{"compound": "monoclinic HfO2 of space group P21/c doped with Al (12.5% of cation sites) and Ce (6.25% of cation sites), compensated by vacancies on 3.12% of O sites", "system": "stress-free, one quasi-random Hf26Al4Ce2O62 cell", "method": "r2SCAN+rVV10", "mean static permittivity (at fixed strain)": 18.2, "lowest principal static permittivity (at fixed strain)": 15.7, "middle principal static permittivity (at fixed strain)": 18.4, "highest principal static permittivity (at fixed strain)": 20.5}